First-principles data

At the DFT-r2SCAN level, Sr2CuAg2 in C2/m shows a mean Bader charge (Sr) of 1.33 e, a mean Bader charge (Cu) of -0.62 e and a mean Bader charge (Ag) of -1.02 e.
At the DFT-r2SCAN level, Hf3TaV8 in P3m1 shows a mean Bader charge (Hf) of 1.02 e, a mean Bader charge (Ta) of -0.09 e and a mean Bader charge (V) of -0.37 e.